Q: What does DFT (r2SCAN) give for Mg2CaF6 (C2/m)?
A: The V_zz(Ca) is 3.67 ×10²¹ V/m², the Ca quadrupolar asymmetry parameter η_Q is 0.28, the magnitude of the Ca quadrupole coupling constant is 3.62 MHz, the Ca NQR frequency ν_NQR (highest line) is 0.770 MHz, the V_zz(Mg) is 0.60 ×10²¹ V/m² and the Mg quadrupolar asymmetry parameter η_Q is 0.59.